β-cristobalite SiO2 (space group I-42d) (+4.5% biaxial strain in the (110) plane) was studied in Tersoff (force field), where its E(ε) − E(0) equals 20.80 meV/atom and its half-trace of the in-plane stress tensor (compression negative) equals 4.660 GPa.

Within WC, AuPd (space group I41/amd) (remark: doubtful: the average over energy may be far from the value at the Fermi level itself, and can even change the other way) is found to have a density of states within about 0.2 eV of the Fermi energy of 0.783 states/eV per atom.

Within rVV10, PtPdSe4 (space group C2/m) (+1.5% biaxial strain in the (100) plane) is found to have a density of states within about 0.2 eV of the Fermi energy of 0.375 states/eV per atom, an E(ε) − E(0) of 4.168 meV/atom and a half-trace of the in-plane stress tensor (compression negative) of 2.093 GPa.

beta′-MoO3 (space group P21/c) (-2% biaxial strain in the (001) plane) was studied in r2SCAN, where its lowest q = 0 optical phonon frequency ν_opt (minus sign if imaginary) equals 72.63 cm-1, its average electronic part of the relative permittivity equals 5.525 and its static refractive index n(0) averaged over directions equals 2.350. As measured, unstrained MoO3 (Pnma) has an electronic permittivity of 5.7 and a refractive index of 2.3.